Computed values

When ilmenite-type MnGeO3 (double counting: following, kelvin: 600) is calculated with PBEsol+DMFT at 600 K, the percentage of magnetic-ion-derived states at the poorer edge of the DMFT gap Eg, reported as 0 if Eg is zero or set by a wide band is 0.0 % and the DMFT average long-lived local moment per Mn atom is 4.9 Bohr magnetons.